- monoclinic F2OS (space group No. 4), scheme: MBD, parts: molecules: HSE06 without dispersion (on r²SCAN+D3's structures) lattice energy (HSE06, no dispersion correction) 4.0 kJ mol⁻¹